HSE03 run on GeO₄Si (space group Cmmm, #65), -2.4% axial strain in the [100] direction finished: theoretical band gap = 4.54 eV